Computed values

r2SCAN gives the point defect N_C in orthorhombic GeSiCSn (I2₁2₁2₁) (site fraction 1/8) a cell length a of 5.108 Å, a b of 5.333 Å, a c-axis length of 10.55 Å, a ⟨d⟩ from the doped site to its 2 NNs of 1.764 Å and a volume change per atom of 0.252 %.
r2SCAN gives Si substituting for C in Ti4NbC4 (I4/m) (1 in 16) a cell length a of 6.994 Å, a c-axis length of 4.352 Å, a ⟨d⟩ from the doped site to its 6 NNs of 2.351 Å and a volume change per atom of 2.933 %.
r2SCAN gives P substituting for O (3-fold site) in La2PbSnO6 (R3) (1 in 24) a cell length a of 6.085 Å, a c-axis length of 15.67 Å, an average nearest-neighbor distance at the doped site of 2.491 Å and a volume change per atom of 1.863 %.
r2SCAN predicts that the point defect In_Hg (site 2 of 4) in triclinic Cd₃Hg₄STe₆ (P1) (site fraction 1/8) has a cell length a of 4.586 Å, a b of 7.981 Å, a c-axis length of 13.71 Å, a ⟨d⟩ from the doped site to its 4 NNs of 2.839 Å and a volume change per atom of 1.259 %.
r2SCAN predicts that the point defect Mn_Mg in tetragonal MgScZr₂C (P4/mmm) (site fraction 1/8) has a cell length a of 4.601 Å, a c-axis length of 4.566 Å, a ⟨d⟩ from the doped site to its 12 NNs of 3.200 Å and a volume change per atom of -0.398 %.
r2SCAN gives orthorhombic NiP₂ (nickel diphosphide) (Pnnm) a cell length a of 4.362 Å, a b of 5.449 Å and a c-axis length of 3.462 Å.
r2SCAN predicts that Hf5Mn4Ru (P4/mmm) has a cell length a of 3.218 Å, a c-axis length of 17.04 Å, a crystal density of 11.41 g/cc, an average distance from each atom to its closest neighbor of 2.836 Å and a shortest nearest-neighbor distance of 2.792 Å.
r2SCAN predicts that tetragonal Ta₂WAl (P4/mmm) has a cell length a of 3.335 Å, a c-axis length of 6.034 Å, a crystal density of 14.17 g/cc, an average distance from each atom to its closest neighbor of 2.794 Å and an avg. distance from Ta to its 14 NNs of 2.984 Å.
PBEsol gives monoclinic MnIn₂S₂Se₂ (Cm) a cell length a of 6.905 Å, a b of 4.046 Å and a c-axis length of 12.08 Å.
PBEsol gives the point defect Fe_Co in rhombohedral Mg₂Co₃Ga (R-3m) (site fraction 1/12) a cell length a of 4.868 Å, a c-axis length of 11.86 Å, a ⟨d⟩ from the doped site to its 6 NNs of 2.429 Å and a volume change per atom of 0.289 %.
PBEsol predicts that V substituting for Ti in TiCo (Pm-3m) (1 in 16) has a cell length a of 2.936 Å, a ⟨d⟩ from the doped site to its 8 NNs of 2.558 Å and a volume change per atom of -0.470 %.
r2SCAN predicts that orthorhombic Ga₂AlN₂As (Imm2) has a cell length a of 3.440 Å, a b of 3.474 Å, a c-axis length of 14.40 Å, a crystal density of 5.197 g/cc, an average distance from each atom to its closest neighbor of 2.045 Å and a shortest nearest-neighbor distance of 1.963 Å.
r2SCAN gives hexagonal MgCuP (P-62m) a cell length a of 6.315 Å, a c-axis length of 3.800 Å, a crystal density of 4.511 g/cc, an average distance from each atom to its closest neighbor of 2.479 Å and a shortest nearest-neighbor distance of 2.408 Å.
rVV10 predicts that the point defect Ni_Ag in monoclinic AgNCO (P2₁/m) (site fraction 1/8) has a cell length a of 3.342 Å, a b of 6.282 Å, a c-axis length of 5.579 Å, a ⟨d⟩ from the doped site to its 2 NNs of 1.898 Å and a volume change per atom of -3.262 %.
HSE06 predicts that rhombohedral Y₂Se₃ (yttrium(III) selenide) (R-3c) has a cell length a of 7.169 Å, a c-axis length of 19.34 Å, a crystal density of 4.800 g/cc, an average distance from each atom to its closest neighbor of 2.829 Å and a shortest nearest-neighbor distance of 2.829 Å. When Y2Se3 (Fddd) is measured, the density is 5.13 g/cm³.
r2SCAN gives the point defect Ge_Ga in trigonal Fe₆Ga₂B (P31m) (site fraction 1/6) a cell length a of 6.404 Å, a c-axis length of 2.929 Å, a ⟨d⟩ from the doped site to its 9 NNs of 2.496 Å and a volume change per atom of -0.387 %.